Computed values

- the reaction Si2H6* → SiH3SiH2* + H* on Si-terminated C54-TiSi2(111) precovered with 10.3 Cl per nm², 1.36 nm² cell: harmonic transition-state theory on RPBE//rev-vdW-DF2 (remark: the surface itself rearranges; the layer rearranges into a lower form than its reference; an adsorbed state may be short-lived; it may split as it lands; the layer has a lower arrangement that the search missed; the barrier may be too high, as the path starts above the reactants' lowest state; counts from the reactant's rearranged layer; the top may be too high, as its layer is in a higher form than the reactant's; may include a further rebuilding of the surface; the reactant is unbound in this method, so this means little) log10 of the forward rate constant in s⁻¹ (200 °C) -13.4, log10 of the forward rate constant in s⁻¹ (300 °C) -9.0, log10 of the forward rate constant in s⁻¹ (400 °C) -6.0